Formula; Space group; System; Functional; Remark; Result
a-In-Zn-O (cation ratio In:Zn = 1:3); -; "Zn atom (bonded to 5 O; to 4 O without the defect; 2.67 Å from the defect) at interstitial H (charge -1; as a hydroxyl; nearest metals Zn at 2.5 Å, Zn at 2.6 Å, Zn at 2.7 Å, Zn at 2.7 Å and Zn at 2.8 Å)"; r²SCAN; "not checked against measurements; a learned potential made the glass; it may ionize in a larger cell; metals trap two of the electrons, and in HSE06 such forms are almost never as stable as charge +1; includes a lasting rearrangement of the glass; without the cell's charged background, about 0.2 eV higher per unit of positive charge; with the core hole its sign may differ"; "initial-state Zn 1s binding-energy shift (relative to its element's mean in the defect-free film) 0.21 eV; initial-state Zn 1s binding-energy shift (relative to the same atom without the defect) 0.02 eV"
ionization equilibrium [Sn(C2H6O7P2)(OH)(H2O)]⁻ ⇌ H⁺ + [Sn(C2H4O7P2)(H2O)2]²⁻ in water; -; ligand, in any protonation state: 1-hydroxyethane-1,1-diphosphonate; ωB97M-V/C-PCM//B3LYP-D4 with no outer waters and a literature proton hydration energy; the same calculation in ωB97M-V/SMD missed its lab check; pKa at 25 °C 10.6
gas-phase ligand exchange SiH3N(CH3)2 + Si(CH3)3(N(CH3)2) → SiH2(N(CH3)2)2 + SiH(CH3)3; -; -; transition-state theory with Eckart tunneling on ωB97M-V//ωB97X-D3(BJ); "not checked against measurements; part of the path wasn't followed, so the barrier may be higher"; "log10 of the reaction probability per collision (100 °C, high-pressure limit) -22.7; log10 of the reaction probability per collision (200 °C, high-pressure limit) -19.6; log10 of the reaction probability per collision (300 °C, high-pressure limit) -17.6; log10 of the reaction probability per collision (400 °C, high-pressure limit) -16.1"
nickel interstitial in amorphous Al2SiO5; -; Fermi level at the middle of the band gap; r2SCAN+rVV10 on r2SCAN geometries; "not checked against measurements; a learned potential made the glass"; most stable charge state 1 e
amorphous Ga-Zn oxide (Ga:Zn = 2:1); -; "Zn atom (bonded to 4 O; 2.31 Å from the defect) at interstitial H (charge -1; as a hydroxyl; nearest metals Zn at 2.3 Å, Ga at 2.4 Å, Zn at 2.9 Å, Ga at 2.9 Å and Ga at 3.1 Å)"; LAK on r2SCAN geometries; "such values missed their lab check; a learned potential made the glass; metals trap two of the electrons; includes a lasting rearrangement of the glass"; quadrupole coupling C_Q of ⁶⁷Zn -8.6 MHz
a-In-Ga-O (cation ratio In:Ga = 1:1); -; "O atom (of a hydroxyl; neighbours Ga at 1.83 Å (which has 4 O), In at 2.16 Å (6 O), In at 2.26 Å (7 O); H at 1.110 Å; 1.11 Å from the defect) at interstitial H (charge +1; as a hydroxyl; nearest metals Ga at 2.4 Å, Ga at 2.5 Å, In at 2.6 Å, In at 2.6 Å and In at 2.7 Å), 1 eV smearing, energy calibration from the experimental ZnO peak position"; r2SCAN with half a core hole; "not checked against measurements; a learned potential made the glass"; "peak cross-section of the O K-edge absorption (1st of 3 peaks) 0.96 Mb; peak cross-section of the O K-edge absorption (2nd of 3 peaks) 0.74 Mb; peak cross-section of the O K-edge absorption (3rd of 3 peaks) 1.39 Mb"
ordered Hf0.5Zr0.5O2; Pc; Ag atom occupying a Hf lattice site, net magnetization 1 μB (q = -2), 0 μB (q = -3); DD-r2SCAN; "the host also self-traps holes; such barriers missed their lab check, and real ones can be far lower"; Marcus capture barrier (hole capture at charge -3) 0.97 eV
HfSiO4/Si(001) interface; -; "O atom (bonded to 1 Si at 1.69 Å and 2 Hf at 2.13 to 2.19 Å; 5.4 Å from the defect's centre; 3.1 Å into the amorphous HfSiO4 from the interface) at an O vacancy (charge 0; 2.8 Å into the amorphous HfSiO4 from the interface) in a stack"; r2SCAN ΔSCF on HSE06 geometries; "atoms' shifts narrowly missed their lab check; one small model of the interface; includes a wider rearrangement of the stack; atoms move off their sites"; core-level O 1s binding-energy shift (relative to the same atom without the defect) 1.09 eV